DFT results

Compound & Case & Theory & Remark & Result \\
\hline
8-formula-unit anatase TiO$_2$ supercell with 5 Ge substituted for Ti & one special quasirandom structure, stress-free, space group P2, axes of the ideal anatase cell ordered a ≤ b & LDA & the same calculation in r2SCAN+rVV10 missed its lab check & a-axis soft-mode frequency 304 cm-1; soft-mode frequency ω$_s$ in the b direction 304 cm-1; wavenumber of the soft transverse optical phonon polarised along c 337 cm-1; fractional soft-mode contribution to ε$_{ion}$ along a 0.26; fractional soft-mode contribution to ε$_{ion}$ along b 0.26; soft-mode share of the c-axis lattice permittivity 0.12 \\
splitting of surface-bound CH$_2$OH into surface-bound HCHO and one hydrogen adatom on the nickel/silicon-terminated (010) face of NiSi (b the shortest axis, c the longest) & - & rev-vdW-DF2 & - & oxygen-hydrogen distance in the activated complex (bond being broken) 1.39 Å; abs(ν$_{imag}$) at the TS, rigid slab 957 cm-1; q$_{ads}$(TS), net Bader charge -1.13 e; ZPE correction to the forward barrier -0.19 eV \\
Ta(HF)(NH)F$_4$* → Ta(NH)F$_4$* + HF* on TaN(10$\bar{1}$1) (ε phase, N-term.) & - & RPBE//rev-vdW-DF2 & a bond is so stretched that an adsorbate may be little more than its pieces; freeing the products takes more than this barrier; no saddle was found on the path; a reactant or product has no intact minimum; the top lies below the separated reactants or products & top of the proposed energy profile, referenced to the adsorbed reactant -0.13 eV \\
initially bare m-ZrO$_2$($\bar{1}$11) at an oxygen replacement density of 3.0 nm⁻², with 2 F taking the place of each O & surface area of 1.33 nm² per cell & r2SCAN+rVV10 & from a provisional projection & mean F-Zr ICOHP for added F bonded to 2 Zr -3.33 eV; ICOBI-derived mean bond order of F–Zr bonds formed by added F having 2 Zr in the first coordination shell 0.37 \\
amorphous In-Zn oxide (In:Zn = 1:5) & O atom (bonded to 1 In and 3 Zn at 1.94 to 2.17 Å), defect-free, quenched sample 2 & r2SCAN & such values missed their lab check; a learned potential made the glass & NQCC C_Q for ¹⁷O -1.14 MHz; asymmetry η$_Q$ of the quadrupole coupling tensor 0.81 \\
a-Al$_2$O$_3$ with OH coverage of 7.2 nm⁻² & C atom (bonded to 3 H and C; C-C 1.48 Å) of intact adsorbed acetone, at a coverage of 0.90/nm² & PBEsol ΔSCF on r2SCAN+rVV10 geometries & one small patch, and a learned potential made the glass; the surface is metastable, as it has a lower form & C 1s core-level binding energy (CLBE, from the surface's pre-adsorption vacuum level, aligned to one measured peak) 290.62 eV \\
H-transfer step from adsorbed CHCHCHCHCC to the Mo(111) surface, CHCHCHCHCC* → CCHCHCHCC* + H* & - & harmonic transition-state theory on r2SCAN+rVV10//rev-vdW-DF2 & the same calculation in rev-vdW-DF2 missed its lab check on barriers & 200 °C forward rate constant, log10(k/s⁻¹) 11.9; 300 °C forward rate constant, log10(k/s⁻¹) 12.1; 400 °C forward rate constant, log10(k/s⁻¹) 12.2; lg(k$_{rev}$/s⁻¹) at 300 °C, site-normalised, unit coverages 5.9 \\
gaseous AlCl3(NHMe2) & name: trichloro(dimethylamine)aluminium & ωB97X-D3(BJ) & - & central atom–ligand distance d(Al–Cl) 2.114 Å; distance between Al and N 1.987 Å; smallest Cl–Al–Cl bond angle 114 °; largest ∠Cl–Al–Cl 116 °; minimum Cl-Al-N angle 102 °; max. bond angle Cl-Al-N 103 ° \\
gas-phase dissociative electron attachment e⁻ + AlMe2(StBu) → AlMe(StBu)⁻ + CH3 & - & r2SCAN-D4//ωB97X-D3(BJ) & not checked against measurements & thermochemical threshold at 0 K 1.95 eV \\
tetragonal SnO$_2$ (P42/mnm) with 4.17% of the Sn atoms replaced by Mo (1.1×10²¹ cm⁻³) & periodic dopants in charge state q = 0, undoped lattice parameters from r2SCAN, w/o SOC & LAK on r2SCAN geometries & not checked against measurements & mean energy of the second-lowest minority-spin Mo d level in the conduction band (above the valence band edge) 4.73 eV; bottom of the second-lowest minority-spin Mo d level in the conduction band (above the valence band edge) 4.44 eV; top of the second-lowest minority-spin Mo d level in the conduction band (above the valence band edge) 4.86 eV; filling of the second-lowest minority-spin Mo d level in the conduction band 0.0 %; share on Mo of the second-lowest minority-spin Mo d level in the conduction band 60 % \\
a-InGaZnO (In:Ga:Zn = 4:1:1) & O atom (bonded to 3 In at 2.04 to 2.08 Å), quenched, defect-free, sample ID 1 & LAK on r2SCAN geometries & such values missed their lab check; a learned potential made the glass & NQCC C_Q for ¹⁷O 4.45 MHz \\
the gas-phase dissociative ionization e⁻ + Mg(vinyl)Cl → Mg(vinyl)⁺ + Cl + 2 e⁻ & - & ωB97M-V//ωB97X-D3(BJ) & not checked against measurements & thermochemical threshold at 0 K 11.57 eV \\